First-principles data

compound & symmetry & system & method & remark & result \\
\hline
Ti5NbZn6 & Immm & (001) surface, 11.9 Å film & PBEsol+DMFT & - & largest long-lived d-shell local moment in the paramagnetic state 0.957 μ_B; largest unscreened (instantaneous) d-shell local moment 1.948 μ_B; m*/m_band 1.498 \\
ScFe4Ga & F-43m & - & PBEsol+DMFT & - & largest long-lived d-shell local moment in the paramagnetic state 1.426 μ_B; largest unscreened (instantaneous) d-shell local moment 2.197 μ_B \\
WCo2Pt & I-4m2 & - & PBEsol+DMFT & - & largest long-lived d-shell local moment in the paramagnetic state 0.551 μ_B; largest unscreened (instantaneous) d-shell local moment 1.524 μ_B \\
Zr3Ti2Ag & P4/mmm & - & PBEsol+DMFT & - & largest long-lived d-shell local moment in the paramagnetic state 0.171 μ_B; largest unscreened (instantaneous) d-shell local moment 1.648 μ_B; m*/m_band 1.084 \\
TaCo2Al & Fm-3m & Re substituting for Ta, 1 in 8 & PBEsol+DMFT & - & largest long-lived d-shell local moment in the paramagnetic state 0.580 μ_B; largest unscreened (instantaneous) d-shell local moment 1.472 μ_B \\
C15 TaV₂ & - & substitutional Bi impurity at the Ta site (Bi_Ta), 25% Bi & PBEsol+DMFT & - & largest long-lived d-shell local moment in the paramagnetic state 0.257 μ_B; largest unscreened (instantaneous) d-shell local moment 1.893 μ_B \\
SrFe₂In₃ & Cmcm, No. 63 & - & PBEsol+DMFT & not the ground state & largest long-lived d-shell local moment in the paramagnetic state 2.268 μ_B; largest unscreened (instantaneous) d-shell local moment 2.565 μ_B \\
trirutile Ta₂VO₆ & - & substitutional Hf impurity at the vanadium site (Hf_V), 1 in 4 & PBEsol+DMFT & not the ground state & largest long-lived d-shell local moment in the paramagnetic state 2.888 μ_B; largest unscreened (instantaneous) d-shell local moment 3.008 μ_B \\
Sc₂RuZn₄ & P4/nmm, No. 129 & substitutional Zr impurity at the Sc site (ZrSc) (10-fold site), 1 in 8 & PBEsol+DMFT & - & largest long-lived d-shell local moment in the paramagnetic state 0.046 μ_B; largest unscreened (instantaneous) d-shell local moment 1.385 μ_B \\
Zr₂Ti₄CrN₇ & I4/mmm, No. 139 & - & PBEsol+DMFT & not the ground state & largest long-lived d-shell local moment in the paramagnetic state 2.284 μ_B; largest unscreened (instantaneous) d-shell local moment 2.754 μ_B \\
KLaFe₂O₆ & P4/mmm, No. 123 & neutral La-on-K antisite (LaK), 40-atom cell & PBEsol+DMFT & - & largest long-lived d-shell local moment in the paramagnetic state 3.893 μ_B; largest unscreened (instantaneous) d-shell local moment 4.035 μ_B \\
WMo4N5 & P-6m2 & neutral N vacancy (site 2 of 3), 40-atom cell & PBEsol+DMFT & - & largest long-lived d-shell local moment in the paramagnetic state 0.134 μ_B; largest unscreened (instantaneous) d-shell local moment 1.717 μ_B \\